Computed values

freestanding (011)-oriented nonpolar Pbcn ZrO<sub>2</sub> thin film with a thickness of 5 cation layers, Miller indices referred to a 5.0 × 5.6 × 5.2 Å cell, clean surface by r2SCAN+rVV10 (remark: not checked against measurements; the Pbcn crystal isn't quite a minimum; it may have no barrier to the lower form; only metastable) → surface energy γ (mean of both faces) 1.94 J m⁻², energy with respect to the bulk monoclinic (P21/c) phase 1074.5 meV per cation, excess energy over the most stable geometry identified for the same slab 61 meV per cation, vacuum-level difference ΔE<sub>vac</sub> between the two sides (absolute value) 0.00 eV
unsupported 5-cation-layer HfO<sub>2</sub> (211) slab cleaved from the antipolar Pbca phase, Miller indices referred to a 10.0 × 5.2 × 5.0 Å cell, under -1.5% biaxial strain, clean surfaces by PBEsol on r2SCAN+rVV10 geometries (remark: not checked against measurements) → surface energy γ (mean of both faces, relative to the equally strained crystal) 1.22 J m⁻², energy above the unstrained bulk P21/c phase 392.6 meV per cation, energy of the corresponding bulk at the same strain with respect to unstrained monoclinic (P21/c) bulk 63.4 meV per cation, vacuum-level difference ΔE<sub>vac</sub> between the two sides (absolute value) 0.00 eV
vacuum-separated Hf<sub>0.5</sub>Zr<sub>0.5</sub>O<sub>2</sub> (011) slab containing 8 cation planes and constructed from the non-centrosymmetric orthorhombic structure (space group Pca2_1), polar axis c, Hf and Zr in alternate planes, with 1 × (O replaced by N on the positive face and O replaced by F on the negative face) per 37 Å² cell by PBEsol on r2SCAN+rVV10 geometries (remark: not checked against measurements) → surface energy γ (mean of both faces, relative to the crystal and free HF and NH3 and H2O at 0 K) 1.66 J m⁻², energy relative to the bulk monoclinic (P21/c) phase and free HF and NH3 and H2O at 0 K 539.2 meV per cation, energy of the parent bulk crystal relative to the bulk monoclinic (P21/c) phase 55.2 meV per cation, E<sub>vac</sub>(P+ face) − E<sub>vac</sub>(P− face) -0.19 eV
free-standing α-Al<sub>2</sub>O<sub>3</sub>(11-20) thin film (corundum, R-3c, 6 cation layers), 2 O removed from each face of the 36 Å² slab cell with 2 F added for each one, indexed using cell edges of 4.8, 4.8 and 13.0 Å by PBEsol on r2SCAN+rVV10 geometries (remark: not checked against measurements) → surface energy γ (mean of both faces, relative to the crystal and free HF and H2O at 0 K) 0.03 J m⁻², energy relative to the bulk α (corundum, R-3c) phase and free HF and H2O at 0 K 6.2 meV per cation, E(products) − E(reactants) per O replaced by 2 F when the clean slab reacts with HF and liberates H<sub>2</sub>O -2.354 eV, vacuum-level difference ΔE<sub>vac</sub> between the two sides (absolute value) 0.00 eV